Calculated properties

Ba3In4O9 (space group R32) / SevenNet-l3i5 (machine-learned potential) / heat of formation -2.0 eV per atom
TaMnAu6 (space group C2/m) / DFT (LDA) / calculated band gap 0.0 eV